Crystal; Symmetry; System; Theory; Remark; Result
Ca2TiPt7As3; I-4m2; -; r²SCAN; -; "G 45 GPa; modulus of elasticity 123 GPa"
MnBO3; C2/c; -; r²SCAN; -; "Wulff shape elongation 1.14; flatness of the minimum-surface-energy crystal shape 1.89; surface area fraction of the dominant form on the equilibrium crystal shape 45 %; surface energy weighted by Wulff facet area fractions 0.67 J/m²; formation energy of a 5 nm nanoparticle -2.261 eV/atom; particle sphericity from the Wulff construction 0.787"
Pd3PtBi4; Cm; -; r²SCAN; -; "D_calc 13.03 g/cm³; E_hull (compound itself excluded from the hull) 61 meV per atom; cohesive energy 3.62 eV/atom; N(E_F) 0.42 per eV per atom"
Y5Re2O12; C2/m; -; r²SCAN; the magnetic order is undecided; "maximum on-site magnetic moment 0.47 Bohr magnetons; magnetic polarization J 0.00 T; FM stabilisation energy against the most favourable competing order 0.0 meV per magnetic atom"
BaSnO2; P2_1/c; -; r2SCANh; -; "calculated smallest direct gap 2.31 eV; calculated fundamental gap including spin–orbit effects 2.30 eV; D_calc 6.07 g/cm³; E_hull (compound itself excluded from the hull) 99 meV per atom"
Sc3P2S; Immm; (103) surface; r²SCAN; -; surface energy γ 0.78 J/m²
sodium indate; R-3m; -; HSE06+D3; -; magnetization M 0.00 μB per atom
Y2Ir5B4; Fmmm; (011) surface; r²SCAN; -; surface energy γ 2.09 J/m²